formula  space group  system  theory  remark  formation energy [eV]
In2 Mg5 Sr1  Immm  neutral Mg antisite on the In site, 24 atoms per supercell, pure elements as reference  GGA-PBEsol  doubtful: it relaxed to a cell whose proportions differ from the given one's by over 8%  0.8
Hf3PtSe8  P-3m1  neutral Se vacancy (site 4 of 4), 36-atom cell, from the pure elements  rVV10  -  3.5
Al1 Bi1 La6  P4/mmm  neutral La vacancy (next to 2 Al, 2 Bi and 8 La), 32 atoms per supercell, pure elements as reference  GGA-PBEsol  -  1.1
As2 Te2 Ti1 Zr1  Imm2  neutral As antisite on the Ti site, 30 atoms per supercell, pure elements as reference  HSE  doubtful: it includes the strain energy of another functional's geometry  4.3
Ba2LaCu5S6  C2/m  neutral S vacancy (3-fold site), 42-atom cell, from the pure elements  PET-OMat-S (machine-learned potential)  -  2.7
Nb1 S3 Se3 W2  P3m1  neutral W vacancy (site 2 of 2), 36 atoms per supercell, pure elements as reference  LDA  doubtful: it includes the strain energy of another functional's geometry  5.2
Cr2 Mn1 Se4  P-1  neutral Cr vacancy, 28 atoms per supercell, pure elements as reference  GGA-PBEsol  -  1.3
Pt1 Rh2 Y5  Fmmm  neutral Y self-interstitial, 32 atoms per supercell, pure elements as reference  PET-MAD-S 1.6 (machine-learned potential)  doubtful: it relaxed to a cell whose proportions differ from the given one's by over 8%  2.2